Relaxed structures from a DFT study of Re on Al's site in InAlP2 (P-4m2)

They can include metastable forms and reference structures, such as a clean host or a free molecule. Learned potentials proposed many of the starting structures, and made any amorphous part.

A periodic cell (Al11In12P24Re, charge +2, net moment 2 μB), relaxed in DD-RSH-CAM:
48
Lattice="-4.0164 -8.0328 -5.6938 4.0164 -8.0328 5.6938 -8.0328 4.0164 5.6938" pbc="T T T"
Al -6.053 -6.021 -2.79
Re -2.016 -6.024 -2.847
P -6.027 -8.046 -1.562
P -2.018 -7.973 -1.614
P -2.018 -4.076 -1.611
P -2.008 -12.047 -1.543
P -6.022 -3.991 -1.547
In -4.061 -8.02 0.02
In -8.053 -4.054 -0.018
In -4.056 -4.038 0.036
P -4.005 -10.037 1.54
P -4.032 -2.011 1.545
P 0.066 -14.052 1.608
P -0.017 -10.042 1.552
P -8.029 -6.024 1.553
P -4.014 -6.033 1.565
P -0.004 -6.03 1.572
P -8.114 -2.002 1.612
P -0.03 -2.009 1.551
Al -6.021 -10.033 2.824
Al -10.047 -6.058 2.795
Al -6.025 -6.023 2.848
Al -2.021 -10.022 2.851
Al -2.015 -6.03 2.868
Al -6.003 -2.01 2.896
Al -2.032 -2.027 2.857
P -6.012 -12.038 4.118
P -6.018 -8.036 4.123
P -6.029 -4.024 4.14
P -2.01 -4.024 4.142
P -6.029 0.011 4.135
P -2.007 -8.04 4.16
P 2.01 -8.035 4.152
In -8.008 -7.989 5.658
In -4.033 -7.98 5.672
In 0.002 -8.028 5.704
In -7.999 -3.996 5.708
In -4.009 -4.009 5.694
In -0.007 -4.01 5.692
In -7.998 -0.022 5.713
In -4.018 -0.006 5.694
In -8.003 3.973 5.658
P 0.028 -6.016 7.239
P -4.018 -2.006 7.243
P -3.995 -6.019 7.255
Al -6.017 -5.991 8.489
Al -1.979 -6.021 8.535
Al -6.012 -2.009 8.538

A periodic cell (Al11In12P24Re, charge +1, net moment 1 μB), relaxed in DD-RSH-CAM:
48
Lattice="-4.0164 -8.0328 -5.6938 4.0164 -8.0328 5.6938 -8.0328 4.0164 5.6938" pbc="T T T"
Re -2.017 -6.022 -2.854
Al -6.031 -6.025 -2.813
P -2.009 -12.042 -1.552
P -6.028 -8.043 -1.552
P -2.02 -7.964 -1.608
P -2.018 -4.075 -1.609
P -6.02 -4.003 -1.544
In -4.037 -8.021 0.012
In -8.043 -4.026 -0.005
In -4.029 -4.032 0.023
P -4.006 -10.038 1.543
P -0.013 -10.043 1.545
P -0.02 -2.004 1.549
P 0.056 -14.05 1.597
P -8.03 -6.02 1.551
P -4.014 -6.03 1.564
P -0.005 -6.026 1.563
P -8.102 -1.999 1.611
P -4.028 -2.012 1.55
Al -6.021 -10.038 2.831
Al -10.045 -6.027 2.816
Al -6.026 -6.023 2.849
Al -2.013 -10.034 2.851
Al -2.012 -6.028 2.863
Al -6.021 -2.009 2.877
Al -2.021 -2.016 2.852
P -6.014 -12.043 4.126
P -6.019 -8.037 4.126
P 2.009 -8.039 4.141
P -6.029 -4.022 4.143
P -2.008 -4.018 4.14
P -6.029 0.007 4.142
P -2.006 -8.041 4.154
In -8.017 -8.013 5.668
In -4.029 -8.01 5.684
In 0.005 -8.031 5.702
In -8.023 -4.002 5.698
In -4.012 -4.014 5.693
In -0.002 -4.016 5.693
In -8.025 -0.01 5.702
In -4.019 -0.003 5.7
P -4 -6.023 7.248
P 0.02 -6.02 7.246
P -4.02 -2.01 7.247
Al -6.021 -6.018 8.506
Al -1.99 -6.025 8.539
Al -6.021 -2.008 8.539
In -3.997 -4.034 11.363

A periodic cell (Al11In12P24Re), relaxed in DD-RSH-CAM with forces of up to 0.13 eV/Å left:
48
Lattice="-4.0164 -8.0328 -5.6938 4.0164 -8.0328 5.6938 -8.0328 4.0164 5.6938" pbc="T T T"
Re -2.018 -6.024 -2.858
Al -6.016 -6.029 -2.838
P -2.007 -12.036 -1.553
P -6.032 -8.04 -1.552
P -2.015 -7.954 -1.596
P -2.012 -4.085 -1.6
P -6.024 -4.018 -1.553
In -8.036 -8.032 0.007
In -4.017 -8.029 -0.004
In -0.01 -8.029 -0.007
In -8.031 -4.007 0.007
In -4.009 -4.024 -0.003
In -0.012 -4.011 -0.004
P -4.027 -2.015 1.55
P 0.055 -14.049 1.578
P -4.013 -10.037 1.551
P -0.004 -10.037 1.551
P -8.032 -6.019 1.554
P -4.019 -6.028 1.552
P 0.003 -6.023 1.552
P -8.1 -2.005 1.596
P -0.008 -2.004 1.554
Al -6.023 -10.04 2.85
Al -10.041 -6.007 2.839
Al -2.009 -6.026 2.846
Al 2.006 -6.024 2.849
Al -2.015 -2.011 2.846
Al -2.008 -10.042 2.851
Al -6.024 -6.026 2.85
Al -6.034 -2.007 2.856
P -6.017 -12.051 4.14
P -6.019 -8.033 4.14
P -2.011 -8.035 4.143
P 2.01 -8.042 4.141
P -6.029 -4.016 4.14
P -2.011 -4.017 4.138
P -6.029 0.003 4.145
In -8.022 -12.046 5.691
In -8.027 -8.026 5.691
In -4.019 -8.034 5.703
In 0.001 -8.036 5.696
In -4.018 -4.017 5.695
In -0.001 -4.013 5.692
P -4.006 -6.023 7.25
P 0.012 -6.023 7.244
P -4.018 -2.01 7.252
Al -6.021 -6.035 8.53
Al -1.997 -6.025 8.544

A periodic cell (Al11In12P24Re, charge -1, net moment 1 μB), relaxed in DD-RSH-CAM with forces of up to 0.23 eV/Å left:
48
Lattice="-4.0164 -8.0328 -5.6938 4.0164 -8.0328 5.6938 -8.0328 4.0164 5.6938" pbc="T T T"
In -4.033 -8.019 -5.675
Al -6.079 -6.045 -2.861
P -2.009 -12.043 -1.566
P -6.034 -8.052 -1.561
P -2.012 -7.918 -1.641
P -2.01 -4.152 -1.643
P -6.033 -4.039 -1.568
In -3.984 -8.048 -0.051
In -0.038 -8.047 -0.05
In -0.038 -4.02 -0.05
In -0.015 -12.078 0.017
In -8.012 -4.003 0.023
In -3.981 -4.043 -0.049
P -4.027 -10.043 1.545
P -0.009 -10.044 1.539
P -4.015 -6.048 1.529
P 0.005 -6.035 1.521
P -3.969 -2.04 1.532
P 0.021 -2.024 1.538
P -0.046 -14.063 1.602
P -8.019 -6.034 1.56
P -7.99 -2.018 1.612
Re -10.041 -2.022 2.706
Al -2.014 -10.062 2.837
Al -2.004 -6.04 2.821
Al 1.993 -6.036 2.839
Al -5.964 -2.02 2.834
Al -1.978 -2.02 2.833
Al -6.025 -10.056 2.86
Al 1.991 -10.095 2.854
Al -10.033 -5.99 2.853
Al -6.005 -6.047 2.851
P 2.004 -8.06 4.126
P -2.015 -8.047 4.125
P -6.017 -4.029 4.131
P -2.006 -4.033 4.126
P -6.019 -0.014 4.14
P -6.027 -12.058 4.165
P -6.021 -8.052 4.159
In -4.003 -8.066 5.72
In -0.004 -8.055 5.687
In -4.015 -4.036 5.692
In -0.001 -4.024 5.689
In -4.014 -0.007 5.699
P -0.053 -6.037 7.233
P -4.031 -6.035 7.252
P -4.019 -2.024 7.251
Al -2.033 -6.03 8.558

A periodic cell (Al11In12P24Re, charge -2), relaxed in DD-RSH-CAM:
48
Lattice="-4.0164 -8.0328 -5.6938 4.0164 -8.0328 5.6938 -8.0328 4.0164 5.6938" pbc="T T T"
In -4.044 -8.001 -5.651
Al -6.125 -6.044 -2.87
Al -1.994 -9.976 -2.826
P -1.992 -7.858 -1.693
P -1.995 -4.214 -1.692
P -2.014 -12.031 -1.565
P -6.032 -8.043 -1.561
P -6.035 -4.044 -1.571
In -3.943 -8.044 -0.088
In -0.057 -8.039 -0.069
In -3.946 -4.06 -0.082
In -0.056 -4.016 -0.073
In -0.033 -12.089 0.036
In -8.026 -8.037 0.012
In -7.994 -3.983 0.047
P -4.036 -10.038 1.542
P -0.021 -10.038 1.536
P -4.01 -6.055 1.53
P 0.012 -6.029 1.524
P -3.926 -2.05 1.518
P 0.038 -2.022 1.536
P -0.108 -14.059 1.63
P -8.006 -6.036 1.568
P -7.958 -2.024 1.663
Re -10.062 -2.021 2.609
Al -2.022 -10.071 2.832
Al -1.999 -6.041 2.819
Al 1.989 -6.035 2.849
Al -5.919 -2.023 2.815
Al -1.954 -2.012 2.832
Al -6.022 -10.056 2.876
Al 1.971 -10.123 2.873
Al -5.992 -6.048 2.861
P -2.02 -8.053 4.125
P 2.003 -8.066 4.13
P -6.007 -4.024 4.132
P -2.008 -4.03 4.128
P -6.01 -0.023 4.14
P -6.027 -12.055 4.185
P -6.021 -8.052 4.18
In -3.994 -8.091 5.748
In -0.007 -8.057 5.689
In -4.017 -4.04 5.702
In -0.004 -4.025 5.694
P -0.103 -6.037 7.236
P -4.054 -6.037 7.261
P -4.016 -2.023 7.263
Al -2.065 -6.029 8.574

A periodic cell (Al11In12P24Re, charge +4), relaxed in DD-RSH-CAM with forces of up to 0.16 eV/Å left:
48
Lattice="-4.0164 -8.0328 -5.6938 4.0164 -8.0328 5.6938 -8.0328 4.0164 5.6938" pbc="T T T"
P -3.89 -6.047 -4.017
Al -6.111 -6.012 -2.766
Re -2.019 -6.03 -2.829
P -6.017 -8.046 -1.578
P -1.993 -7.952 -1.647
P -2.02 -4.135 -1.631
P -6.011 -3.976 -1.556
P -2.023 -12.064 -1.535
In -8.057 -4.097 -0.054
In -4.082 -8.019 0.03
In -4.095 -4.046 0.073
P -3.992 -10.038 1.522
P -4.028 -2.002 1.537
P -0.016 -10.059 1.572
P -8.034 -6.018 1.56
P -4.007 -6.046 1.572
P -0.014 -6.04 1.586
P -0.039 -2.011 1.571
P -8.183 -1.99 1.672
Al -6.01 -10.024 2.791
Al -2.032 -10.008 2.848
Al -10.05 -6.098 2.792
Al -6.024 -6.026 2.841
Al -2.02 -6.025 2.881
Al -5.958 -2.007 2.918
Al -2.047 -2.036 2.868
P -6.008 -12.015 4.099
P -6.012 -8.05 4.115
P -6.037 -4.032 4.124
P -2.017 -4.026 4.149
P -6.04 0.029 4.117
P -1.99 -8.04 4.161
P 2.001 -8.012 4.156
In -8.005 -7.948 5.617
In -4.021 -7.929 5.626
In -7.998 3.915 5.62
In 0.002 -8.021 5.709
In -7.96 -3.998 5.731
In -4.015 -4.002 5.686
In -0.019 -4.012 5.693
In -7.953 -0.031 5.742
In -4.023 -0.001 5.672
P 0.021 -6.013 7.231
P -4.015 -1.998 7.228
P -4.002 -6.029 7.276
Al -1.971 -6.007 8.53
Al -6.018 -5.946 8.493
Al -6 -2.001 8.528

A periodic cell (Al11In12P24Re, charge -4), relaxed in DD-RSH-CAM with forces of up to 0.15 eV/Å left:
48
Lattice="-4.0164 -8.0328 -5.6938 4.0164 -8.0328 5.6938 -8.0328 4.0164 5.6938" pbc="T T T"
Al -6.043 -6.037 -2.868
Al -2.033 -9.896 -2.813
P -1.989 -7.794 -1.657
P -1.964 -4.232 -1.666
P -2.067 -11.989 -1.591
P -6.004 -8.006 -1.509
P -5.97 -4.057 -1.548
In -0.032 -15.996 -0.014
In -0.048 -12.129 -0.016
In -3.898 -8.054 -0.025
In -8.044 -8.005 0.006
In -0.116 -8.029 0.006
In -3.882 -4.023 -0.033
In -8.012 -3.948 -0.02
In -0.086 -3.943 -0.016
P -0.02 -10.096 1.524
P -0.018 -5.983 1.549
P -0.053 -14.062 1.57
P -4.027 -10.06 1.602
P -8.047 -5.986 1.556
P -4.023 -6.037 1.562
P -8.012 -2.009 1.588
P -3.954 -2.019 1.588
P 0.01 -1.931 1.565
Re -10.059 -2.004 2.612
Al -2.01 -6.034 2.838
Al -6.002 -1.993 2.82
Al 1.962 -10.174 2.858
Al -6.045 -10.06 2.86
Al -1.988 -10.087 2.857
Al -6.032 -6.004 2.85
Al 1.948 -6.021 2.873
Al -1.969 -1.97 2.876
P -6.046 -12.065 4.134
P -2.005 -8.051 4.122
P 1.961 -8.089 4.098
P -6.061 -8.035 4.118
P -2.033 -4.014 4.144
P -6.08 -3.989 4.152
P -6.052 -0.005 4.156
In -4.048 -8.11 5.685
In -0.013 -8.064 5.705
In -4.063 -4.017 5.695
In -0.024 -4.014 5.712
P -4.067 -6.05 7.224
P -0.066 -6.034 7.25
P -4.055 -2.002 7.27
Al -2.07 -6.037 8.537

A periodic cell (Al11In12P24Re, charge -3, net moment 3 μB), relaxed in DD-RSH-CAM:
48
Lattice="-4.0164 -8.0328 -5.6938 4.0164 -8.0328 5.6938 -8.0328 4.0164 5.6938" pbc="T T T"
Al -5.991 -6.04 -2.904
Al -2.01 -10.006 -2.815
P -2.029 -12.06 -1.592
P -1.991 -7.973 -1.63
P -5.997 -4.056 -1.58
P -1.999 -4.088 -1.63
P -6.011 -8.03 -1.546
In -0.026 -16.015 0.018
In -0.031 -12.123 0.013
In -3.932 -8.054 -0.044
In -0.072 -8.068 -0.024
In -7.99 -3.977 0.014
In -3.942 -4.01 -0.048
In -0.07 -3.973 -0.035
P 0.008 -10.083 1.537
P -4.015 -6.036 1.53
P -0.007 -6.018 1.512
P 0.042 -14.066 1.581
P -4.025 -10.062 1.562
P -8.03 -6.027 1.554
P -8.068 -2.036 1.599
P -3.994 -2.015 1.566
P 0.019 -1.981 1.558
Al -1.989 -10.082 2.832
Al -6.015 -6.043 2.844
Al -2 -6.044 2.811
Al 1.976 -6.038 2.83
Re -10.038 -2.018 2.812
Al -6.04 -2.015 2.806
Al -1.981 -1.995 2.842
Al -6.025 -10.073 2.866
Al 1.987 -10.096 2.872
P -6.028 -8.055 4.141
P -2.009 -8.051 4.103
P 1.992 -8.046 4.102
P -6.042 -4.023 4.135
P -2.015 -4.029 4.124
P -6.04 -0.015 4.143
P -6.027 -12.074 4.16
In -4.007 -8.119 5.721
In -0.003 -8.057 5.678
In -4.034 -4.046 5.687
In 0.001 -4.033 5.688
In -4.017 0.005 5.684
P -4.036 -6.054 7.239
P -0.027 -6.044 7.24
P -4.021 -2.022 7.243
Al -2.033 -6.037 8.544

A periodic cell (Al11In12P24Re, charge -2, net moment 2 μB), relaxed in DD-RSH-CAM with forces of up to 0.21 eV/Å left:
48
Lattice="-4.0164 -8.0328 -5.6938 4.0164 -8.0328 5.6938 -8.0328 4.0164 5.6938" pbc="T T T"
Al -6.019 -6.034 -2.863
Al -2.013 -9.945 -2.81
P -2.032 -12.009 -1.582
P -2.006 -7.886 -1.566
P -1.984 -4.171 -1.617
P -5.994 -4.038 -1.553
P -6.017 -8.025 -1.526
In -0.019 -16.021 0.002
In -0.025 -12.088 -0.004
In -4.016 -12.049 0.008
In -8.04 -8.011 0.011
In -3.965 -8.042 0.002
In -0.055 -8.043 0.011
In -8.004 -3.963 0.005
In -3.936 -4.016 -0.022
In -0.053 -3.976 -0.009
P 0.004 -6.004 1.547
P -0.009 -14.046 1.564
P -4.02 -10.056 1.582
P 0.01 -10.075 1.551
P -8.037 -5.996 1.562
P -4.019 -6.023 1.558
P -8.035 -1.988 1.583
P -3.986 -2.013 1.571
P 0.015 -1.968 1.563
Re -10.05 -2.03 2.735
Al -2 -6.025 2.835
Al -6.021 -2 2.831
Al -6.03 -10.053 2.864
Al -1.987 -10.066 2.85
Al 2.002 -10.13 2.871
Al -6.024 -6.016 2.856
Al 1.985 -6.02 2.859
Al -1.982 -1.988 2.859
P 1.996 -8.065 4.113
P -6.032 -8.036 4.137
P -1.989 -8.036 4.117
P -2.014 -4.015 4.143
P -6.027 -12.058 4.152
P -6.05 -4.004 4.15
P -6.039 0 4.155
In -4.006 -8.076 5.689
In 0.006 -8.047 5.698
In -4.036 -4.024 5.697
P -4.031 -6.042 7.239
P -0.027 -6.03 7.25
P -4.028 -2.006 7.256
Al -2.031 -6.029 8.549
